DFT results

Formula  Theory  Remark  Result  experiment
Pm-3m FeCo(110) on Pnma BaH2(100)  r2SCAN+rVV10 with HSE06 band edges  this method failed a lab check: a barrier's change between two metals on one substrate  n-SBH 1.21 eV; p-SBH 2.67 eV  -
Pt₂Ge/ZnS(001) metal-semiconductor junction  r2SCAN with HSE06 band edges  this method failed a lab check: a barrier's change between two contacts on one III–V crystal; this method failed a lab check: a barrier's change between two nitrides or other such compounds on Si or Ge  n-SBH 1.77 eV; p-SBH 1.59 eV  -
Au/Si(100) metal-semiconductor junction  r2SCAN with HSE06 band edges  -  n-SBH 0.733 eV; p-SBH 0.386 eV  Au on Si: Schottky barrier for electrons = 0.81 eV (single crystal, (111) face, n-type, chemically prepared surface with residual oxide, after aging, capacitance-voltage), Schottky barrier for holes = 0.35 eV (p-type, etched surface)
hexagonal BeO(10-10) contacted by hexagonal AuSn(10-11)  r2SCAN+rVV10 with HSE06 band edges  this method failed a lab check: a barrier's change between two metals on one substrate  n-SBH 5.28 eV; p-SBH 4.31 eV  -
WSi₂/Si(100) metal-semiconductor junction  r2SCAN with HSE06 band edges  -  n-SBH 0.612 eV; p-SBH 0.507 eV  WSi2 on Si: Schottky barrier for electrons = 0.65 eV (n-type), Schottky barrier for holes = 0.43 eV (p-type)
HfC/ZnS(001) metal-semiconductor junction  r2SCAN with HSE06 band edges  this method failed a lab check: a barrier's change between two contacts on one III–V crystal; this method failed a lab check: a barrier's change between two nitrides or other such compounds on Si or Ge  n-SBH 0.890 eV; p-SBH 2.47 eV  -
hexagonal AlN(10-10) contacted by orthorhombic FeAl₆(001)  r2SCAN+rVV10 with HSE06 band edges  this method failed a lab check: a barrier's change between two metals on one substrate  n-SBH 2.39 eV; p-SBH 3.26 eV  -
Pt(001)/K-terminated KMgF₃(001)  r2SCAN+rVV10 with HSE06 band edges  -  n-SBH 6.14 eV  -
4H SiC(11-20) contacted by tetragonal TiAl₃(112)  r2SCAN+rVV10 with HSE06 band edges  this method failed a lab check: a barrier's change between two metals on one substrate  n-SBH 1.64 eV; p-SBH 1.50 eV  -
Fm-3m Au(111) on P42/nmc ZrO2(001)  r2SCAN+rVV10 with HSE06 band edges  this method failed a lab check: a barrier's change between two metals on one substrate  n-SBH 1.38 eV; p-SBH 4.32 eV  Au on ZrO2: Schottky barrier for electrons = 3.5 eV (ALD film on (100) Si, internal photoemission)
trigonal La₂O₃(0001) contacted by hexagonal Zr₅Ge₃(0001)  r2SCAN+rVV10 with HSE06 band edges  this method failed a lab check: a barrier's change between two metals on one substrate  n-SBH 1.54 eV; p-SBH 3.73 eV  -
Ni(001)/β-gallia-type Ga₂O₃(010)  r2SCAN+rVV10 with HSE06 band edges  -  n-SBH 1.11 eV  Ni on Ga2O3 (β): Schottky barrier for electrons = 1.1 eV (298 K, Ni/Au contact, ideality factor 1.08)
Y₃Si₅/GaP(110) metal-semiconductor junction  r2SCAN with HSE06 band edges  this method failed a lab check: a barrier's change between two contacts on one III–V crystal; this method failed a lab check: a barrier's change between two nitrides or other such compounds on Si or Ge  n-SBH 1.20 eV; p-SBH 1.04 eV  -
Ru(0001)/Ca-terminated CaSnO₃(010)  r2SCAN+rVV10 with HSE06 band edges  -  n-SBH 0.612 eV  -
zinc-blende AlSb(111)A contacted by fcc Pt(111), lattice match 4  r2SCAN+rVV10 with HSE06 band edges  this method failed a lab check: a barrier's change between two metals on one substrate  n-SBH 1.07 eV; p-SBH 0.483 eV  Pt on AlSb: Schottky barrier for holes = 0.58 eV (p-type)
Pm-3m CuAu3(111) on P63/mmc MoS2(0001)  r2SCAN+rVV10 with HSE06 band edges  this method failed a lab check: a barrier's change between two metals on one substrate  n-SBH 0.538 eV; p-SBH 0.908 eV  -
1L-WSe₂ in contact with Pt(111)  r2SCAN+rVV10 with HSE06 band edges  this method failed a lab check: a barrier's change between two contacts, against spectra  n-SBH 1.19 eV; p-SBH 0.560 eV  -
ZrSi₂/GaP(110) metal-semiconductor junction  r2SCAN with HSE06 band edges  this method failed a lab check: a barrier's change between two contacts on one III–V crystal; this method failed a lab check: a barrier's change between two nitrides or other such compounds on Si or Ge  n-SBH 1.17 eV; p-SBH 1.06 eV  -
Mo(110) on ZrO2(100) (polar orthorhombic hafnia structure)  r2SCAN+rVV10 with HSE06 band edges  -  n-SBH 1.22 eV  -
Sr/InAlP₂(001) metal-semiconductor junction  r2SCAN with HSE06 band edges  this method failed a lab check: a barrier's change between two contacts on one III–V crystal; this method failed a lab check: a barrier's change between two nitrides or other such compounds on Si or Ge  n-SBH 0.763 eV; p-SBH 1.47 eV  -
I-4 Zr3Te(100) on Fm-3m LiF(100)  r2SCAN+rVV10 with HSE06 band edges  this method failed a lab check: a barrier's change between two metals on one substrate  n-SBH 4.02 eV; p-SBH 7.83 eV  -
R32 Ni3Se2(10-11) on P42/mnm SnO2(100), fit 2  r2SCAN+rVV10 with HSE06 band edges  this method failed a lab check: a barrier's change between two metals on one substrate  n-SBH -0.208 eV; p-SBH 3.06 eV  -
V(110)/Ta₂O₅(100)  r2SCAN+rVV10 with HSE06 band edges  -  n-SBH 0.353 eV  -
1L-ZrSe₃ in contact with Pt(110)  r2SCAN+rVV10 with HSE06 band edges  the sheet didn't stay whole; this method failed a lab check: a barrier's change between two contacts, against spectra  n-SBH 0.342 eV; p-SBH 0.881 eV  -